cubic TaAl₁₂ [Im-3, no. 204]
functional: PET-OMat-S (machine-learned potential)
polycrystalline P-wave velocity: 5.910 km/s
polycrystalline transverse sound velocity: 3.071 km/s
θD^el: 395.4 K

triclinic GaAl₄AsSb₄ [P1, no. 1]
functional: PBE
remark: doubtful: it relaxed to a cell whose proportions differ from the given one's by over 8%
polycrystalline P-wave velocity: 4.649 km/s
polycrystalline transverse sound velocity: 2.680 km/s
θD^el: 289.2 K

L12 Ni₃Pd
functional: MACE-MPA-0 (machine-learned potential)
polycrystalline P-wave velocity: 5.676 km/s
polycrystalline transverse sound velocity: 3.026 km/s
θD^el: 438.1 K

orthorhombic InGa₃SbAs₃ [Amm2, no. 38]
functional: PET-OMat-S (machine-learned potential)
polycrystalline P-wave velocity: 4.113 km/s
polycrystalline transverse sound velocity: 2.337 km/s
θD^el: 258.0 K